Calculations on Zn2STe (P3m1) (-1.5% uniaxial strain along [0001]) with DFT-HSE06 yield a calculated band gap of 1.28 eV. In the lab, unstrained ZnS0.5Te0.5 (alloy) shows a band gap of 2.36 eV.
Calculations on BeCd3STe3 (R3m) with DFT-HSE06 yield a volume of 29.4 Å³ per atom.